Computed values

Task: estimate the RPBE ΔSCF on r2SCAN+rVV10 geometries result for a Si atom (bonded to 3 Cl, and to N of the surface) of intact adsorbed Si2Cl6 on clean TiN(100) surface (coverage 0.86 per nm²) (remark: its lab check passed, but had no case like this; partly dissociated, with a bond stretched by over 18%).
Answer: Fermi-referenced Si 2p3/2 XPS binding energy calibrated to a single measured peak 100.84 eV